First-principles data

Formula; Symmetry; System; Theory; Remark; Result; observed
galena (PbS); Fm3̄m; (110) facet, 4.2 Å thin film; DFT-PBE; -; electron affinity 3.04 eV; PbS (Fm-3m): electron affinity = 4.6 eV (300 K)
GeSi5; I-4m2; (100) surface, 7.8 Å film, hydrogen-capped; HSE06@PBE; -; electron affinity 3.18 eV; -
monoclinic ZrO₂; P2₁/c; hydrogen on the oxygen site (H_O) (3-fold site), 1-in-16 replacement; DFT-PBEsol; -; substitution energy 5.47 eV; -
Zn₃HgS₂Se₂; Cm; aluminum on the zinc site (Al_Zn) (next to 2 S and 2 Se), dopant: Al, 8.33%; DFT-PBE; -; "lattice constant a 13.41 Å; lattice constant b 4.049 Å; lattice constant c 7.071 Å; mean distance from the doped site to its 4 nearest neighbours 2.360 Å; change in volume per atom 1.146 %"; -
AlSb; -; neutral oxygen interstitial defect (Oᵢ), calculated in a cell of 54 atoms; DFT-HSE06; -; "calculated widest gap near the Fermi level 1.846 eV; calculated gap between filled and empty levels 1.846 eV"; undoped AlSb (sphalerite, F-43m): band gap = 1.6 eV (298 K)
WC-type NbN; -; neutral oxygen interstitial defect (Oᵢ), -0.5% biaxial strain in the (0001) plane, 36-atom supercell; DFT-PBE; -; largest shift of a host atom 0.151 Å; -
AlScP₂ (112̄0) surface; P3m1; 6.0 Å thin film; DFT-PBEsol; -; surface energy 0.85 J/m2; -
Ti2WSSe5; -; sheet; HSEsol; doubtful: it includes the strain energy of another functional's geometry; energy of mixing from Ti3SSe5 and W3SSe5 as such sheets 47.82 meV/atom; -
Bi₂Sb₂S₃Te₃ (010) surface; Cm; 4.1 Å thin film; DFT-PBEsol; -; ionization energy 5.03 eV; -
BiSnSbTe₄; R3̄m; -; optB86b-vdW; doubtful: it includes the strain energy of another functional's geometry; formation energy -0.22 eV/atom; -
AlGa₅Sb₆; P3m1; neutral native aluminum interstitial (Alᵢ), calculated in a cell of 36 atoms; DFT (LDA); doubtful; "net spin moment of the cell 0.000 μB; largest spin moment on one atom 0.000 μB"; -
SnGeSSe₃; Cm; -; revPBE+D3(BJ); doubtful: it includes the strain energy of another functional's geometry; formation energy -0.34 eV/atom; -